MoW2SnS8 (P3m1), under uniaxial strain of -2% in the [11-20] direction by optB88-vdW => density of states N(E) averaged over approximately E_F ± 0.4 eV 0.077 states/eV per atom
ReSeO6 (P6/mmm), under an applied pressure of 4.5 GPa by r2SCAN+rVV10 (remark: doubtful) => density of states N(E) averaged over approximately E_F ± 0.4 eV 0.201 states/eV per atom
Fe4TaHf (P63mc), under biaxial strain of +1.5% in the (0001) plane by DFT (LDA) => density of states N(E) averaged over approximately E_F ± 0.4 eV 1.273 states/eV per atom, spin polarization near the Fermi level -10.38 %, largest single-site spin moment (m_max) 1.457 μB
Ni2FeMn (P4/mmm), (001) plane strained biaxially by -3%, remaining dimensions unchanged by DFT (r2SCAN) => density of states N(E) averaged over approximately E_F ± 0.4 eV 0.614 states/eV per atom, largest single-site spin moment (m_max) 3.224 μB
Nb2SSe2Te (P3m1), P3m1 order with 19% unlike pairs by r2SCAN+D3(BJ) => density of states N(E) averaged over approximately E_F ± 0.4 eV 0.725 states/eV per atom, total energy with respect to the P3m1 configuration with 8% unlike-atom pairs 0.202 meV atom⁻¹
Ni6Y3Si2 (Im-3m), under uniaxial strain of +2.4% in the [111] direction by revTPSS (remark: doubtful: the average over energy may be far from the value at the Fermi level itself, and can even change the other way) => density of states N(E) averaged over approximately E_F ± 0.4 eV 0.764 states/eV per atom
NaPd2 (P63/mmc), (0001) plane strained biaxially by +2.4%, remaining dimensions unchanged by DFT-PBE => density of states N(E) averaged over approximately E_F ± 0.4 eV 0.678 states/eV per atom, strain energy E_s 11.52 meV atom⁻¹, average in-plane stress (σ_xx + σ_yy)/2 (tensile > 0) 4.062 GPa
SnAuNi2 (P4/mmm) by DFT-PBE => density of states N(E) averaged over approximately E_F ± 0.4 eV 0.616 states/eV per atom